DFT results

Within r2SCAN+rVV10, the (100) facet of spinel CdY₂S₄ [#227] (top layer a half-occupied layer of Cd, then Y₂S₄, from the bulk band edges) is found to have an IP of 5.84 eV.
The (101) facet of KSnC₂O₄F [#14] (top layer 2 O (out of 3 O), then SnC, C, O (out of 3 O) and OF, from the bulk band edges) was studied in HSE, where its IP equals 6.48 eV.
The (0001) facet of MnSiF₆ [#148] (top layer a half-occupied layer of Mn, then 3 F, from the bulk band edges) was studied in HSE, where its IP equals 9.44 eV.
Within r2SCAN+rVV10, the (001) facet of ZrP₂S₈ [#118] (top layer a half-occupied layer of S, then P, from the bulk band edges) is found to have an IP of 6.14 eV.
Within HSE, the (110) facet of MoCu₂O₄ [#70] (top layer O, then Cu₂MoO₂, from the bulk band edges) is found to have an IP of 6.59 eV.
The (110) facet of topaz (Al₂SiO₄F₂) (top layer a half-occupied layer of O, then Al, O, O, SiF₂, AlO, AlO, SiF₂, O, O, Al, 2 O and Al, from the bulk band edges) was studied in r²SCAN, where its IP equals 8.13 eV.
The (103) facet of Cu₃Sr₂O₄Cl₂ [#139] (top layer O₂Cl, then Sr, from the bulk band edges) was studied in r²SCAN, where its IP equals 4.68 eV.
Within r²SCAN, the (10-11) facet of Ge₂TeSe [#166] (top layer a half-occupied layer of Se, then Ge, from the bulk band edges) is found to have an IP of 4.38 eV.
The (100) facet of SrMn₂P₂O₈ [#2] (top layer SrMn, then O, O, O, O and MnPO₃, from the bulk band edges) was studied in HSE, where its IP equals 6.70 eV.
Within HSE, the (001) facet of Zr₂O₉As₂ [#12] (top layer ZrO₃, then OAs, from the bulk band edges) is found to have an IP of 7.78 eV.
Within HSE, the (100) surface of VF4 [P21/c] (ending in F over F and V, from the bulk band edges) is found to have an IP of 10.45 eV.
Within HSE, the (001) facet of ZrAg₂F₆ [#136] (top layer Ag, then 2 F, from the bulk band edges) is found to have an IP of 6.85 eV.
The (11-20) facet of CsBrF₆ [#148] (top layer F, then F and F, from the bulk band edges) was studied in HSE, where its IP equals 8.95 eV.
Within r²SCAN, the (001) facet of Zn₂K₂Si₈O₁₉ [#5] (top layer a half-occupied layer of O, then O and SiO, from the bulk band edges) is found to have an IP of 7.47 eV.
The (111) surface of MnSc2O4 [Fd-3m] (ending in half a plane of Sc over Mn, from the bulk band edges) was studied in HSE, where its IP equals 4.03 eV.
The (011) facet of NbMnF₆ [#2] (top layer a half-occupied layer of F, then 2 F and MnNb, from the bulk band edges) was studied in r2SCAN+U, where its IP equals 5.19 eV.
Within r²SCAN, the (10-10) facet of VNbBaO₆ [#143] (top layer a half-occupied layer of BaO₂, then Nb, from the bulk band edges) is found to have an IP of 6.72 eV.
Within r2SCAN+rVV10, the (110) facet of Cd₈Te₇Se [#216] (top layer a half-occupied layer of Cd₄Te₄, then Cd₄Te₃Se, from the bulk band edges) is found to have an IP of 5.67 eV.
The (100) facet of V₃InO₉ [#15] (top layer a half-occupied layer of In, then O, from the bulk band edges) was studied in r²SCAN, where its IP equals 8.37 eV.
Within r2SCAN+rVV10, the (20-1) facet of Ga₂Ag₂TeSe₃ [#5] (top layer Se, then Ga, from the bulk band edges) is found to have an IP of 5.54 eV.
The (110) facet of CsSbSe₂ [#14] (top layer CsSe, then SbSe, from the bulk band edges) was studied in HSE, where its IP equals 4.54 eV.
The (110) facet of GaInCu₂Se₄ [#82] (top layer Se, then CuGa, from the bulk band edges) was studied in HSE, where its IP equals 5.66 eV.
Within HSE, the (101) facet of NaUO₅B [#57] (top layer 2 O (out of NaO₃), then O (out of OB), B (out of OB), NaO (out of NaO₃) and U, from the bulk band edges) is found to have an IP of 8.01 eV.
Within HSE, the (110) surface of WMo2O6 [P42/mnm] (ending in O over 2 O, from the bulk band edges) is found to have an IP of 5.98 eV.
The (110) facet of InCuSeS [#24] (top layer S, then CuIn, from the bulk band edges) was studied in r²SCAN, where its IP equals 5.08 eV.
Within HSE, the (10-1) facet of ZnBa₂O₃ [#15] (top layer BaZn, then BaO₂, from the bulk band edges) is found to have an IP of 4.21 eV.
The (10-10) surface of ScAl3C3 [P63/mmc] (ending in Al2C (out of Al3C3) over AlC2 (out of Al3C3) and 2 Sc, from the bulk band edges) was studied in r²SCAN, where its IP equals 3.94 eV.
The (11-1) surface of clinopyroxene CaZnGe2O6 [C2/c] (ending in Ge over O, from the bulk band edges) was studied in r²SCAN, where its IP equals 7.16 eV.
The (110) surface of spinel MgGa2O4 [Fd-3m] (ending in half a plane of O over half a plane of Ga, half a plane of O and MgGaO2, from the bulk band edges) was studied in HSE, where its IP equals 8.29 eV.
Within r²SCAN, the (10-11) facet of Nb₃YS₆ [#193] (top layer a half-occupied layer of Nb, then S, S, Nb, S and Y, from the bulk band edges) is found to have an IP of 4.24 eV.
Within HSE, the (110) facet of wurtz-stannite CdCu₂SiS₄ (top layer CdS, then CuS, from the bulk band edges) is found to have an IP of 5.64 eV.
Within r²SCAN, the (311) facet of CuGd₂O₄ [#64] (top layer a half-occupied layer of O, then 2 O and Gd₂O, from the bulk band edges) is found to have an IP of 5.44 eV.